When the etch step (*NH)2(*O)SiF + H(g) → (*NH)(*O)SiHF + *NH• (H• breaking the Si-N back bond, from the Si side; NH in place of two of the site's O neighbours) on OH-covered SiO2 (101) surface (α-cristobalite model) with 4.9 (Si-O)3Si-OH groups per nm² (surface unit cell of 1.63 nm²) is calculated with ωB97M-V//r2SCAN+rVV10 (remark: r2SCAN+rVV10 missed its lab check on barriers; semilocal DFT tends to lower or remove radicals' barriers; the product is barely a minimum), the transition-state energy relative to the final state, ETS − EFS is 0.02 eV. When the etch step (*Si)3SiCl + Cl2(g) → (*Si)2SiCl2 + *SiCl (Cl2 breaking the Si-Si back bond) on Si(111) with a full layer of H, one on each top Si atom (surface unit cell of 1.15 nm²) is calculated with rev-vdW-DF2//r2SCAN+rVV10 (remark: r2SCAN+rVV10 missed its lab check on barriers; a ligand bridges two atoms, which the equation doesn't show; a lower path may exist; other bonds change too), the transition-state energy relative to the final state, ETS − EFS is 0.89 eV.